Calculated properties

* BaCuCrAs2 (space group I-4m2), (100) surface, 8.1 Å film: DFT-HSE06 (remark: doubtful: it includes the strain energy of another functional's geometry) surface energy per unit area 0.85 J m⁻²
* Zn₂HgS₃ (space group R3m, No. 160), (11-20) surface, film 7.8 angstroms in thickness: mBEEF ionization potential 6.44 eV
* InBiSe₃ (space group Pnma, No. 62), (001) surface, film 13.5 angstroms in thickness: DFT (LDA) ionization potential 5.60 eV
* Al₉Mg₅ (space group R-3m, No. 166): DFT (LDA) D(E) averaged from about 0.4 eV below to about 0.4 eV above EF 0.404 states/eV per atom
* ZrF₄, neutral F monovacancy in a sheet, supercell of 40 atoms: HSEsol EA 3.47 eV
* Ga₃In₄Te₆Se (space group P-1, No. 2), neutral Te monovacancy (next to 2 Ga and 4 In), 28-atom simulation cell, with respect to the elemental phases: DFT-r2SCAN defect formation enthalpy ΔHf 0.98 eV
* Sn₇Ge₂Si₅ (space group Imm2, No. 44), Al at the Sn position (site 6 of 7), substituted fraction x = 1/14: WC D(E) averaged from about 0.4 eV below to about 0.4 eV above EF 0.145 states/eV per atom
* GaFe₅V₄ (space group P4/mmm, No. 123): PET-OMat-S (machine-learned potential) V/N 11.9 Å³/atom
* Zr₅Se₃S (space group Cm, No. 8): DFT-r2SCAN enthalpy of formation -1.33 eV/atom
* Al₃V₅ (space group I4/mmm, No. 139): r2SCAN+D3(BJ)-ATM computed VBM–CBM gap 0.00 eV
* Mg₂BaSb₂ (space group C2/c, No. 15), neutral antisite Mg on the Sb sublattice, 40-atom simulation cell, with respect to the elemental phases: MACE-MPA-0 (machine-learned potential) defect formation enthalpy ΔHf 2.43 eV
* Al₂Sc₆CO (space group Fm-3m, No. 225): DFT (LDA) D(E) averaged from about 0.4 eV below to about 0.4 eV above EF 0.465 states/eV per atom
* Al₆NbTi₅ (space group Immm, No. 71), (001) surface, film 5.9 angstroms in thickness: HSEsol D(E) averaged from about 0.2 eV below to about 0.2 eV above EF 0.777 states/eV per atom
* LaCuIn3 (space group I4mm): DFT-r2SCAN D(E) averaged from about 0.2 eV below to about 0.2 eV above EF 0.309 states/eV per atom
* Al₂Nb₅TiC₄ (space group P3m1, No. 156), Sn at the Nb position (site 2 of 5), substituted fraction x = 1/20: DFT-HSE06 D(E) averaged from about 0.4 eV below to about 0.4 eV above EF 0.269 states/eV per atom
* Bi₂In₃Sr₂ (space group C2/m, No. 12), (110) surface, film 9.5 angstroms in thickness: HSE12+SOC WF 3.17 eV